{"compound": "a single Ru adatom at an A step (with a square microfacet), with Ni in every third site of its edge, of Ru(0001)", "method": "transition-state theory on PBEsol", "remark": "the same calculation in r2SCAN+rVV10 missed its lab check on barriers; functionals disagree on its spin; the added element's arrangement is assumed", "periphery-diffusion hopping rate per path along the foot of the step at 25 °C [s⁻¹]": 1.1e-14, "periphery-diffusion hopping rate per path along the foot of the step at 100 °C [s⁻¹]": 2.9e-09, "periphery-diffusion hopping rate per path along the foot of the step at 250 °C [s⁻¹]": 0.0042, "periphery-diffusion hopping rate per path along the foot of the step at 400 °C [s⁻¹]": 11}
{"compound": "a single Ni adatom at an A step (with a square microfacet) of Ag(111)", "method": "transition-state theory on r2SCAN+rVV10", "remark": "this method missed its lab check on barriers; functionals disagree on its spin", "periphery-diffusion hopping rate per path along the foot of the step at 25 °C [s⁻¹]": 390000, "periphery-diffusion hopping rate per path along the foot of the step at 100 °C [s⁻¹]": 1e+07, "periphery-diffusion hopping rate per path along the foot of the step at 250 °C [s⁻¹]": 4.1e+08, "periphery-diffusion hopping rate per path along the foot of the step at 400 °C [s⁻¹]": 3.2e+09}
{"compound": "single titanium adatom at a close-packed step of Nb(110)", "method": "transition-state theory on RPBE with PBEsol's prefactor", "remark": "the same calculation in r2SCAN+rVV10 missed its lab check on barriers; functionals disagree on its spin; the slab's magnetism may be an artefact", "periphery-diffusion hopping rate per path along the foot of the step at 25 °C [s⁻¹]": 2.9e+07, "periphery-diffusion hopping rate per path along the foot of the step at 100 °C [s⁻¹]": 3e+08, "periphery-diffusion hopping rate per path along the foot of the step at 250 °C [s⁻¹]": 4.1e+09, "periphery-diffusion hopping rate per path along the foot of the step at 400 °C [s⁻¹]": 1.8e+10}
{"compound": "lone aluminum adatom at a B step on Al(111) whose edge has manganese in every second site", "method": "transition-state theory on PBEsol", "remark": "the same calculation in r2SCAN+rVV10 missed its lab check on barriers; the added element's arrangement is assumed", "periphery-diffusion hopping rate per path along the foot of the step at 25 °C [s⁻¹]": 14, "periphery-diffusion hopping rate per path along the foot of the step at 100 °C [s⁻¹]": 2800, "periphery-diffusion hopping rate per path along the foot of the step at 250 °C [s⁻¹]": 1.2e+06, "periphery-diffusion hopping rate per path along the foot of the step at 400 °C [s⁻¹]": 3.3e+07}